{"compound": "orthorhombic MgCd3", "space_group": "Pmmn, #59", "system": "fixed MgAg3 cell", "method": "r2SCAN", "average DOS within approximately ±0.2 eV of the Fermi level [states/eV per atom]": 0.187}
{"compound": "Ti3TaIn2C2", "space_group": "P3m1", "method": "LDA (VWN)", "average DOS within approximately ±0.2 eV of the Fermi level [states/eV per atom]": 0.373}
{"compound": "hexagonal ZrNbGe2", "space_group": "P-6m2, #187", "system": "under 5 GPa", "method": "PBEsol", "average DOS within approximately ±0.2 eV of the Fermi level [states/eV per atom]": 0.522, "average v_F [10⁵ m/s]": 5.193}
{"compound": "monoclinic Mn3Co2", "space_group": "C2/c, #15", "method": "HSE06", "average DOS within approximately ±0.2 eV of the Fermi level [states/eV per atom]": 0.847}
{"compound": "TaFe4Zn", "space_group": "F-43m", "method": "LDA", "average DOS within approximately ±0.2 eV of the Fermi level [states/eV per atom]": 0.938, "DOS spin polarization near E_F [%]": -22.49, "maximum atom-resolved spin moment [Bohr magnetons]": 1.248}
{"compound": "Sc4NbP5", "space_group": "Immm", "method": "HSE06", "average DOS within approximately ±0.2 eV of the Fermi level [states/eV per atom]": 0.183}
{"compound": "SrMoO3", "space_group": "Imma", "system": "+2.25% shear strain between [100] and [001]", "method": "PBEsol", "remark": "doubtful", "average DOS within approximately ±0.2 eV of the Fermi level [states/eV per atom]": 0.395}
{"compound": "tetragonal Ta2Ni3", "space_group": "P4/nmm, #129", "method": "OFR2", "average DOS within approximately ±0.2 eV of the Fermi level [states/eV per atom]": 0.476}